DFT (r2SCAN) predicts that Al4Ti2Zr [I4/mmm, no. 139] has a d ln μ/d ln V of the magnetic moment μ of 1.92 and a B of 117 GPa. DFT (r2SCAN) gives CuNi5 [P4/mmm, no. 123] a d ln μ/d ln V of the magnetic moment μ of 0.85 and a B of 208 GPa. DFT (r2SCAN) gives FeCoRhIr [Pmmm] a d ln μ/d ln V of the magnetic moment μ of 0.65 and a B of 230 GPa. DFT (r2SCAN) gives Yb4Ge3O9F6 [Cmcm, no. 63] a d ln μ/d ln V of the magnetic moment μ of 0.01 and a B of 139 GPa. DFT (r2SCAN) predicts that AuTiZr2 [Ama2, no. 40] has a d ln μ/d ln V of the magnetic moment μ of 3.59 and a B of 126 GPa. DFT (r2SCAN) gives Fe2Zr2Ge2C [C2/m, no. 12] a d ln μ/d ln V of the magnetic moment μ of 0.94 and a B of 154 GPa. DFT (r2SCAN) gives IrEu3O7 [Cmcm, no. 63] a d ln μ/d ln V of the magnetic moment μ of 0.16 and a B of 117 GPa. DFT (r2SCAN) gives AlCo7La12 [R-3, no. 148] a d ln μ/d ln V of the magnetic moment μ of 10.7 and a B of 27.0 GPa. DFT (r2SCAN) gives Pt6Pd2Rh [C2/m, no. 12] a d ln μ/d ln V of the magnetic moment μ of 6.94 and a B of 230 GPa. DFT (r2SCAN) predicts that La6MgIn [P4/mmm] has a d ln μ/d ln V of the magnetic moment μ of 3.99 and a B of 30.1 GPa. DFT (r2SCAN) predicts that MgTi3Co4 [R-3m] has a d ln μ/d ln V of the magnetic moment μ of 2.28 and a B of 144 GPa. r2SCAN+rVV10 gives Cu2AuF8 [P-1] a d ln μ/d ln V of the magnetic moment μ of 0.18 and a B of 40.2 GPa. r2SCAN+rVV10 gives Zn2GaCr3Te8 [R-3m] a d ln μ/d ln V of the magnetic moment μ of 0.59 and a B of 58.9 GPa. DFT (r2SCAN) gives Ti5PdZn4 [Pmmm] a d ln μ/d ln V of the magnetic moment μ of 1.00 and a B of 122 GPa. DFT (r2SCAN) gives FeMn5Nb6 [Immm, no. 71] a d ln μ/d ln V of the magnetic moment μ of 2.69 and a B of 222 GPa. DFT (r2SCAN) gives FeAsO [P21/c, no. 14] a d ln μ/d ln V of the magnetic moment μ of 1.07 and a B of 97.3 GPa.